With PBEsol, we obtain for a (100)-oriented slab of Ag2NiSn (≈9-Å-thick layer with the outermost Ni substituted by Co, indices in the ordered crystal's lattice basis) a work function of 4.61 eV.
With revPBE, we obtain for neutral Ti_{Mn} in rhombohedral MnNiTi2O6 (R3) (relative to the pure elements, supercell of 40 atoms) (remark: doubtful: it includes the strain energy of another functional's geometry) a formation energy of -2.47 eV.
With PBEsol, we obtain for the orthorhombic Al2SiO5(001) surface (Cmcm) (13.6 Å thick film) a surface energy of 1.54 J/m2.
With optB86b-vdW, we obtain for a neutral O vacancy (site 2 of 4) in WRu3O8 (Pmmm) (24-atom cell) (remark: doubtful: the cells may differ in a second way, such as a distortion that only some of them made, so their differences needn't come from the stated change) a density of states within about 0.4 eV of the Fermi level of 0.744 states/eV per atom.
Calculations on neutral V_{S} (site 1 of 4) in trigonal W3S4Se2 (P3m1) (calculated in a cell of 36 atoms) with r²SCAN+rVV10 yield a calculated widest gap near the Fermi level of 0.383 eV and a calculated gap between filled and empty levels of 0.383 eV.
With RPBE, we obtain for orthorhombic ordered In0.5Al0.5N (Pmn21) a calculated widest gap near the Fermi level of 1.141 eV and a calculated gap between filled and empty levels of 1.141 eV. Measurements on In0.5Al0.5N (alloy, wurtzite, P63mc) find an optical gap of 2.56 eV (film, sputtered on sapphire, degenerate n-type 10^20-10^21 cm-3, Burstein-Moss shifted).
With PW91, we obtain for orthorhombic ScHf2Nb (Pmm2) a density of states within about 0.4 eV of the Fermi level of 1.031 states/eV per atom.
Calculations on the monoclinic ordered Hf0.5Ti0.5Si(010) surface (P21/m) (7.4 Å thick film) with PBE (remark: doubtful: it includes the strain energy of another functional's geometry) yield a surface energy of 1.88 J/m2.
With EAM (force field), we obtain for rhombohedral MgAg (R-3m) (remark: doubtful: it relaxed to a cell whose proportions differ from the given one's by over 8%; without LO-TO splitting) a highest zone-center phonon frequency of 243 cm-1.
With r2SCAN, we obtain for Sb_{Se} in monoclinic MnSe2O6 (P21/c) (with 12.5% antimony) a net spin moment of the cell of 11 μB and a largest spin moment on one atom of 2.825 μB.
With PBE+D3(BJ), we obtain for a sheet of CuInP2Se6 (P-31c) (2 layers) a mean distance to the nearest neighbour of 2.282 Å, a height between the outermost atoms of 10.09 Å and a mean spacing of the layers of 6.413 Å.
Calculations on GaBAs2 (P3m1) with mBJ yield a calculated band gap of 0.66 eV.
Calculations on neutral V_{Zr} in Y2Zr2O7 pyrochlore (calculated in a cell of 44 atoms) with r²SCAN+D3(BJ)-ATM yield a calculated widest gap near the Fermi level of 2.154 eV and a calculated gap between filled and empty levels of 0.141 eV.
Calculations on neutral P_{Ga} (site 2 of 2) in monoclinic Ga2Al2BP5 (Cm) (relative to the pure elements, supercell of 30 atoms) with PBE yield a formation energy of 2.56 eV.
With PBEsol, we obtain for the rock-salt CaSe(110) surface (12.5 Å thick film) a surface energy of 0.87 J/m2.
Calculations on trigonal K3Mg2CdF9 (P-3m1) with PBEsol (remark: doubtful) yield a hole mass (harmonic mean over directions) of 2.419 m_e.
With WC, we obtain for the rhombohedral TiMoC2(11-20) surface (R-3m) (6.1 Å thick film) a work function of 3.97 eV.
With LDA, we obtain for trigonal Zn3SiSe (P3m1) (remark: doubtful: it includes the strain energy of another functional's geometry) a formation energy of 0.05 eV/atom.
With PBE, we obtain for the orthorhombic RuS2(001) surface (Pnnm) (9.0 Å thick film) (remark: doubtful: the gap is so narrow that the bands may be crossed or inverted) a calculated band gap of 0.04 eV. When bulk RuS2 (Pa-3) is measured, the band gap is 1.38 eV.
Calculations on B1 PbSe with PBEsol yield a lattice constant a of 6.107 Å, a density of 8.346 g/cm³, a mean distance to the nearest neighbour of 3.053 Å and a mean distance from Se to its 6 nearest neighbours of 3.053 Å. Experiment gives it a = 6.14 Å (cubic) and a density of 8.15 g/cm³ (cubic).
Calculations on a two-dimensional crystal of 2H beta-GaSe (2-layer-thick film) with PBE+D3(BJ) yield an electron affinity of 3.96 eV. As measured, GaSe (phase not stated) has an electron affinity of 3.35 eV.
With PBE, we obtain for the (11-20) surface of Zn5S2Se2Te (R3m) (8.1 Å film) a calculated smallest direct gap of 1.844 eV.
With PBEsol, we obtain for neutral V_{N} (site 3 of 5) in rhombohedral ordered In0.2Ga0.4Al0.4N (R3m) (relative to the pure elements, supercell of 30 atoms) a formation energy of 4.02 eV.
Calculations on monoclinic ScGa2PO7 (Cm) with LDA (remark: doubtful: the cell and its end members may not have kept one structure) yield an energy of mixing from Ga3PO7 and Sc3PO7 in the R3m structure of -0.934 meV/atom.
With PBEsol, we obtain for the (010) surface of TaNbP2 (Pmm2) (5.0 Å film) a work function of 4.70 eV.
Calculations on the orthorhombic Ag2CuSn(100) surface (Pmn21) (4.6 Å thick film) with MACE-MPA-0 (machine-learned potential) yield a surface energy of 0.58 J/m2.
Calculations on cubic FeNi3O4 (Pm-3m) with PBE (remark: not the ground state; doubtful) yield a density of states within about 0.4 eV of the Fermi level of 0.817 states/eV per atom and a spin polarisation near the Fermi level of -61.11 %.
Calculations on tetragonal Cs5Ca2As3 (I4/mmm) with PET-MAD-S 1.6+D3(BJ) (machine-learned potential) yield an elastic constant C44 of 10.70 GPa, a highest zone-centre vibration of the computed cell of 187.5 cm⁻¹, a Poisson's ratio (Hill average) of 0.248, a longitudinal speed of sound in a polycrystal of 3.079 km/s, a transverse speed of sound in a polycrystal of 1.782 km/s and an elastic Debye temperature of 174.7 K.
With PBE+D3(BJ), we obtain for a two-dimensional crystal of monoclinic ZrMoS4 (Cm) (2-layer-thick film) a mean distance to the nearest neighbour of 2.446 Å, a height between the outermost atoms of 9.094 Å and a mean spacing of the layers of 5.881 Å.
With PBEsol, we obtain for neutral Ta_{Ag} in rhombohedral LiAgTa2O6 (R3) (relative to the pure elements, supercell of 40 atoms) a formation energy of -0.17 eV.
With PET-OMAD-S (machine-learned potential), we obtain for a neutral C vacancy (next to 4 Si) in GeSi2C2Sn (P3m1) (24-atom cell, from the pure elements) a formation energy of -0.47 eV.
Calculations on monoclinic InAlO3 (C2/m) with r2SCAN (remark: doubtful) yield a hole mass (harmonic mean over directions) of 3.123 m_e.